Simulation summary

HfZr (P-6m2), +3% biaxial strain in the (0001) plane by PET-MAD-S 1.6 (machine-learned potential) → cell volume per atom 24.1 Å³ per atom